Simulation summary

crystal	symmetry	case	experimental value	functional	remark	net magnetic moment [μB per atom]
AgIr	P4/mmm	-	-	DFT (PBEsol)	doubtful	0.29
Heusler MnCo2Si	Fm-3m	-	saturation moment per atom = 1.27 μB (ground state)	r2SCAN+rVV10	-	1.25
Ru4CoNiAl6	Cmmm	(010) surface, 18.5 Å film	-	DFT (PBEsol)	-	0.02
TiRuO4	Cmmm	-	-	HSE06 hybrid DFT	-	0.33